Calculated properties

GaP (F-43m) with Ge on 3.12% of the P sites (7.7×10²⁰ cm⁻³), periodic array of neutral dopants, at the undoped r2SCAN lattice, no spin-orbit coupling / LAK on r2SCAN geometries (remark: not checked against measurements) / spectral weight retained by the unfolded band at E$_F$: 68 % / Ge-derived fraction of the band at the Fermi level E$_F$: 13 % / band weight on replaced host atom (undoped, at FS): 2.3 %
wz-CdSe (P6_3mc) with Ga substituting on 6.25% of the Cd sites, 1.1×10²¹ cm⁻³, periodic array of neutral dopants, at the undoped r2SCAN+rVV10 lattice, no spin-orbit coupling / DFT (r2SCAN) (remark: not checked against measurements) / spectral weight retained by the unfolded band at E$_F$: 55 % / Ga-derived fraction of the band at the Fermi level E$_F$: 24 % / band weight on replaced host atom (undoped, at FS): 2.9 %
2H-WSe$_2$ (space group P63/mmc) doped with 2.0×10²¹ cm⁻³ bromine occupying 6.25% of the selenium sites, bulk layered crystal, periodic array of neutral dopants, at the undoped r2SCAN+rVV10 lattice, no spin-orbit coupling / TASK on r2SCAN+rVV10 geometries (remark: not checked against measurements; the band is ill-defined at some k-points) / spectral weight retained by the unfolded band at E$_F$: 66 % / Br-derived fraction of the band at the Fermi level E$_F$: 3.6 % / band weight on replaced host atom (undoped, at FS): 2.3 %